First-principles data

We ran r²SCAN on the B_i defect in ordered Hf0.5Zr0.5O2 [Cmmm] and found that its net atomic charge of B from Bader analysis, defect charge state +3 is 2.41 e, its net atomic charge of B from Bader analysis, defect charge state -3 is -0.75 e, its net atomic charge of B from Bader analysis, defect charge state -4 is -0.93 e and its net atomic charge of B from Bader analysis, defect charge state -5 is -1.02 e. We ran r²SCAN on the B_i defect in tetragonal zirconia and found that its net atomic charge of B from Bader analysis, defect charge state +3 is 2.42 e and its net atomic charge of B from Bader analysis, defect charge state -1 is 0.48 e. We ran r²SCAN on the B_i defect in ordered Ge0.25Si0.75 [P-4m2] (an ordered alloy) (remark: the guest may have taken a host atom's site; this charge state isn't settled; may be far off, from a poor partition) and found that its net atomic charge of B from Bader analysis, defect charge state +1 is -1.47 e. We ran r²SCAN on the B_N defect in wurtzite indium nitride and found that its net atomic charge of B from Bader analysis, defect charge state +2 is 0.91 e.